Formula, Symmetry, Theory, Number of electrons in occupied 5d states per Hf atom, Centre of gravity of the occupied Hf 5d states with respect to the Fermi energy [eV], Number of electrons in occupied 4d states per Zr atom, Centre of gravity of the occupied Zr 4d states with respect to the Fermi energy [eV], Number of electrons in occupied 2p states per N atom, Centre of gravity of the occupied N 2p states with respect to the Fermi energy [eV]
Hf12ZrN7, R-3, DFT (r2SCAN), 2.7, -2.54, 2.5, -4.06, 4.1, -5.52